We ran r²SCAN-L on Ta2Zr5 in I4/mmm and found that its N(E) within ~0.2 eV of EF is 1.487 states/eV per atom.

We ran DFT-r2SCAN on Ga3Al2NSb4 in R3m and found that its N(E) within ~0.2 eV of EF is 0.114 states/eV per atom.

When Pd2In3 in P-3m1 (-1.6% biaxial strain in the (0001) plane) is calculated with DFT-PBEsol, the N(E) within ~0.2 eV of EF is 0.279 states/eV per atom.

We ran DFT-HSE06 on Ta3In in P4/mmm (+1.6% uniaxial strain along [001]) and found that its N(E) within ~0.2 eV of EF is 0.391 states/eV per atom and its mean Fermi velocity ⟨vF⟩ is 4.958 10⁵ m/s.

We ran TM on BaMgAl in I4/mmm (-1% uniaxial strain along [110]) and found that its N(E) within ~0.2 eV of EF is 0.677 states/eV per atom, its E_strained − E_unstrained is 0.453 meV per atom and its uniaxial stress (+ tensile, − compressive) is -0.499 GPa.

We ran DFT (LDA) on TaN2F4 in P-1 (on the lattice of VN2F4) and found that its N(E) within ~0.2 eV of EF is 0.071 states/eV per atom.

We ran DFT-PBEsol on LaNiCuSi in P63mc and found that its N(E) within ~0.2 eV of EF is 0.655 states/eV per atom, its Hill-averaged shear modulus GH is 37.27 GPa, its Young's modulus (Voigt–Reuss–Hill average) is 99.78 GPa, its c11 is 193.8 GPa, its c12 is 84.54 GPa and its c13 is 63.63 GPa.

We ran r²SCAN+SOC on CaTi2Ir2 in I4/mmm and found that its N(E) within ~0.2 eV of EF is 0.682 states/eV per atom.

When TaGe2 in P4/nmm is calculated with DFT-r2SCAN, the N(E) within ~0.2 eV of EF is 0.345 states/eV per atom, the direction-averaged Drude plasma frequency is 4.321 eV, the bare in-plane plasma frequency ωp,ab is 4.971 eV, the c-axis Drude plasma frequency is 2.564 eV, the (ρλ)_avg over directions is 16.17 10⁻¹⁶ Ω m² and the in-plane ρ0 × λ (⊥ c) is 12.14 10⁻¹⁶ Ω m².

We ran DFT (LDA) on HfSnS2Te2 in P3m1 (+2% uniaxial strain along [11-20]) and found that its N(E) within ~0.2 eV of EF is 0.234 states/eV per atom.

When SrAg5 in F-43m is calculated with PBEsol+D3(BJ), the N(E) within ~0.2 eV of EF is 0.464 states/eV per atom.

We ran DFT-r2SCAN on Pt2CuAl in I4/mmm and found that its N(E) within ~0.2 eV of EF is 0.225 states/eV per atom, its mean Fermi velocity ⟨vF⟩ is 10.14 10⁵ m/s, its Hill-averaged shear modulus GH is 81.34 GPa, its Young's modulus (Voigt–Reuss–Hill average) is 217.2 GPa, its structural energy difference relative to the P4/mmm form is -12.72 meV per atom and its isotropic Poisson ratio (VRH) is 0.335.